DFT results

EuHf(BO3)2 (R-3) by r2SCAN meta-GGA -> calculated lowest direct bandgap 1.20 eV
AgCoF3 (Cmmm, No. 65) by r2SCAN+U -> mass density 6.06 g cm⁻³
Cs7Sm2Zn7 (P-3m1, No. 164) by r2SCAN meta-GGA -> atomic volume 60 Å^3/atom
NbNiO6Sr2 (P4/m, No. 83) by r2SCAN meta-GGA (remark: the magnetic order is undecided) -> net magnetic moment μ 0.0 Bohr magnetons per atom
CaF6Sn (R-3, No. 148) by r2SCAN+U -> mass density 3.31 g cm⁻³
K2NaLiBe2F8 (P-3m1) by G₀W₀@r2SCAN -> smallest direct quasiparticle gap from G0W0 on top of r2SCAN 12.23 eV, minimum direct gap minus fundamental gap from G0W0 on top of r2SCAN 0.11 eV
Cu3Fe(CN)4 (Cm) by r2SCAN meta-GGA -> formation energy from the elements 0.4 eV per atom
As2BCs3 (C2/c, No. 15) by HSE06 hybrid DFT -> calculated band gap 2.2 eV; vs expt.: As2BCs3 (monoclinic): band gap 1.8 eV (single crystal)
lead bromide chloride (P-62m, No. 189) by r2SCAN+rVV10 -> atomic volume 27 Å^3/atom
BaHf2K2S6 (C2/m, No. 12) by r2SCAN meta-GGA -> net magnetic moment μ 0.0 Bohr magnetons per atom
H2Mg2O (P-3m1, No. 164), orbitals: H Mg O by r2SCAN+rVV10 -> calculated smallest direct bandgap minus fundamental bandgap of an isolated layer 0.05 eV, isolated-layer ionization energy IE (work function if metallic) 7.30 eV, vacuum level offset ΔE_vac between the two sides of an isolated layer 0.00 eV, calculated ΔE_g (free-standing 1L − bulk) 0.69 eV, areal magnetization of an isolated monolayer 0 μB per nm²
FeNa3O2 (C2/m, No. 12) by r2SCAN meta-GGA -> atomic volume 19 Å^3/atom
CaLu2Te4 (P2/c) by r2SCAN+rVV10 -> atomic volume 32 Å^3/atom
elpasolite AlF6NaRb2 (Fm-3m, No. 225) by r2SCAN meta-GGA -> modulus of rigidity 29.9 GPa, Young modulus 74.8 GPa
B2Ir2Y (Fddd, No. 70), no spin by r2SCAN meta-GGA -> calculated band gap 0.0 eV
LiMnNiO4 (Imma, No. 74) by r2SCAN+U -> atomic volume 10 Å^3/atom